{"formula": "Re₄OsC", "sg": "R-3m", "xc": "r2SCAN", "ρ_calc [g/cc]": 20.05, "energy relative to competing phases [meV atom⁻¹]": 301, "cohesive energy (E_coh) [eV/atom]": 7.43, "N(EF) [per eV per atom]": 0.71}
{"formula": "MnFeGeO4", "sg": "Pnma", "xc": "r2SCAN+U+rVV10", "ρ_calc [g/cc]": 4.97, "energy relative to competing phases [meV atom⁻¹]": 20}
{"formula": "CoPd2ZrO6", "sg": "P2/m", "xc": "r2SCAN+U", "ρ_calc [g/cc]": 6.63, "energy relative to competing phases [meV atom⁻¹]": 111, "N(EF) [per eV per atom]": 0.21}
{"formula": "Y₂CdTi₂S₇", "sg": "C2/m", "xc": "PBEsol", "ρ_calc [g/cc]": 4.43, "energy relative to competing phases [meV atom⁻¹]": 121, "N(EF) [per eV per atom]": 0.36}
{"formula": "Y₃AlSb₄", "sg": "Pmm2", "case": "spin polarisation off", "xc": "r2SCAN+rVV10", "ρ_calc [g/cc]": 5.45, "cohesive energy (E_coh) [eV/atom]": 4.47, "N(EF) [per eV per atom]": 0.272}
{"formula": "Pd2HfO5", "sg": "P2/m", "case": "no spin", "xc": "r2SCAN", "ρ_calc [g/cc]": 8.27, "cohesive energy (E_coh) [eV/atom]": 5.27, "N(EF) [per eV per atom]": 0.119}
{"formula": "SrCoSb2S5", "sg": "P-1", "xc": "r2SCAN", "ρ_calc [g/cc]": 4.09, "cohesive energy (E_coh) [eV/atom]": 3.71}
{"formula": "SrO₂", "sg": "C2", "experiment": "SrO2 (tetragonal, I4/mmm): density = 4.78 g/cm³ (298 K)", "xc": "r2SCAN", "ρ_calc [g/cc]": 4.31, "cohesive energy (E_coh) [eV/atom]": 4.35}